DFT-PBEsol predicts that VTaC2 [P4/mmm] has an a-axis lattice constant of 3.053 angstrom and a cell parameter along the c axis of 4.302 angstrom.

DFT-PBEsol gives Pt_Ru in marcasite-type ruthenium diantimonide (1 in 8) an a-axis lattice constant of 5.922 angstrom, a lattice constant b of 6.653 angstrom, a cell parameter along the c axis of 3.238 angstrom, a doped-site bond distance d_avg, averaged over the 6 nearest neighbours of 2.674 angstrom and a relative change in volume per atom of 1.250 %.

DFT-PBEsol gives Cd₅S₄Se [Imm2] an a-axis lattice constant of 4.160 angstrom, a lattice constant b of 20.81 angstrom, a cell parameter along the c axis of 5.879 angstrom, a density ρ of 5.019 g/cc, a mean NN distance of 2.534 angstrom and a shortest interatomic contact of 2.523 angstrom.

DFT-PBEsol gives TaVH [Cm] an a-axis lattice constant of 4.602 angstrom, a lattice constant b of 3.222 angstrom, a cell parameter along the c axis of 4.482 angstrom, a density ρ of 11.64 g/cc, a mean NN distance of 1.829 angstrom and a lattice angle β of the conventional cell of 90.19 degrees.

DFT (r2SCAN) predicts that In substituting for Sn in SnGe [F-43m] (25% In) has an a-axis lattice constant of 6.127 angstrom, a doped-site bond distance d_avg, averaged over the 4 nearest neighbours of 2.638 angstrom and a relative change in volume per atom of -0.023 %.

DFT (r2SCAN) predicts that La₃Y₃Ta₂O₁₄ [Pm] has an a-axis lattice constant of 6.549 angstrom, a lattice constant b of 7.645 angstrom, a cell parameter along the c axis of 6.576 angstrom, a density ρ of 6.827 g/cc, a mean NN distance of 2.108 angstrom and a lattice angle β of the conventional cell of 110.3 degrees.

DFT-PBEsol gives an isolated sheet of ZrSe₂ (zirconium(IV) selenide) an a-axis lattice constant of 3.640 angstrom and a distance between the outermost atomic planes of 3.365 angstrom.

DFT-PBE gives InSn [P4/mmm] an a-axis lattice constant of 3.195 angstrom, a cell parameter along the c axis of 5.476 angstrom, a density ρ of 6.938 g/cc, a mean NN distance of 3.195 angstrom and a shortest interatomic contact of 3.195 angstrom.